First-principles data

compound	theory	result
H|Ge1Si2|H at +1.5% strain with 6×10¹² holes per cm²	our DFT code (LDA, rigid bands)	Stark contribution to the band-gap shift 68 meV
CN|Ge2|CN at +3% strain with 14.5×10¹² holes per cm²	our DFT code (LDA, rigid bands)	Stark contribution to the band-gap shift -10 meV
H–Ge1Si1–H thin film at a strain of −1% and a hole concentration of 1.5 × 10¹³ cm⁻²	VASP (PBE, rigid bands)	Stark contribution to the band-gap shift 64 meV
CH3|Ge2|H at +1.5% strain with 8.5×10¹² holes per cm²	r2SCAN meta-GGA	Stark contribution to the band-gap shift 1 meV; applied gate voltage -0.0846 V; t_CET 1.72 nm
Br|Ge1Si1|CN at −1.5% strain with 24×10¹² electrons per cm²	our DFT code (LDA, rigid bands)	Stark contribution to the band-gap shift 63 meV; applied gate voltage 1.38 V; t_CET 1.38 nm